| Compound | Space group | Method | Remark | ΔE_mix vs. P42/mmc KAgC₂ and P42/mmc KAuC₂ [meV per atom] |
|---|---|---|---|---|
| orthorhombic K₂AgAuC₄ | Pmmm | r²SCAN+D3(BJ) | doubtful: it includes the strain energy of another functional's geometry | -0.486 |
| K4AgAu3C8 | Fmmm | r²SCAN+D3(BJ) | doubtful: it includes the strain energy of another functional's geometry | -0.588 |